With RPBE, we obtain for diffusion of the pair of substitutional Si and a vacancy on Ta sites along the Σ7 (21-30) twin boundary in WC-type TaN (remark: not checked against measurements; not relaxed in its magnetic state) an excess migration barrier over bulk for the easiest direction of 0.16 eV and a migration barrier in the easiest direction minus the bulk's, plus the segregation energy of -1.22 eV.
With RPBE, we obtain for diffusion of the interstitial C along the Σ3 (112)[1-10] symmetric tilt grain boundary in fluorite CoSi2 (remark: not checked against measurements; some host atoms leave their sites in the lowest form; the defect's lowest form includes an antisite, and might come apart) an excess migration barrier over bulk for the easiest direction of -0.23 eV and a migration barrier in the easiest direction minus the bulk's, plus the segregation energy of -0.98 eV.
With r2SCAN, we obtain for diffusion of the Si self-interstitial along the coincidence interface of Si-terminated NiSi2(111) with Ta-terminated WC-type TaN(0001) (matched at 7:12 surface cells, rotated by 10.9°, TaN strained by -1% and -1%) (remark: this method missed its lab check; an idealized interface; a path might leave an antisite behind; the defect's lowest form includes an antisite, and might come apart) an excess migration barrier over bulk for the easiest direction of 0.76 eV and a migration barrier in the easiest direction minus the bulk's, plus the segregation energy of -2.65 eV.
Calculations on diffusion of the interstitial C along the coincidence interface of Si-terminated CoSi2(111) with bcc Ta(110) (matched at 5:8 surface cells, rotated by 24.7°, Ta strained by 0.5% and -1.5%) with r2SCAN (remark: this method missed its lab check; an idealized interface; the defect probably lies lower away from the interface; the defect's lowest form includes an antisite, and might come apart; some host atoms leave their sites in the lowest form) yield an excess migration barrier over bulk for the easiest direction of -0.26 eV and a migration barrier in the easiest direction minus the bulk's, plus the segregation energy of -3.28 eV.
With r2SCAN, we obtain for the interstitial O atom diffusing along the (111) twin boundary of MnP-prototype NiSi (remark: not checked against measurements; some host atoms leave their sites in the lowest form) an excess migration barrier over bulk for the easiest direction of 1.51 eV and a migration barrier in the easiest direction minus the bulk's, plus the segregation energy of -0.46 eV.
Calculations on diffusion of the pair of substitutional S and a vacancy on Ru sites along the coincidence interface of RuAl(110) with Ti(0001) (commensurate 10:18 supercell, rotated 5.3°, with Ti strained -2.2%/-4.2%) with RPBE (remark: the same calculation in r2SCAN missed its lab check; an idealized interface; metastable, as the host can rebuild around the defect; a path might leave an antisite behind; the defect's lowest form includes an antisite, and might come apart) yield an excess migration barrier over bulk for the easiest direction of 1.33 eV and a migration barrier in the easiest direction minus the bulk's, plus the segregation energy of 0.20 eV.